Hf4CN3 (R-3m); r2SCAN+rVV10 (remark: doubtful: it includes the strain energy of another functional's geometry); ΔE relative to C2/m (form 1): 13.37 meV/atom
α-AuSe, started as C2/m (form 2); PBE (remark: doubtful: it includes the strain energy of another functional's geometry); ΔE relative to C2/m (form 1): -6.52 meV/atom
BiI (F-43m); r2SCAN+D3(BJ) (remark: doubtful: it includes the strain energy of another functional's geometry); ΔE relative to C2/m (form 1): 1045 meV/atom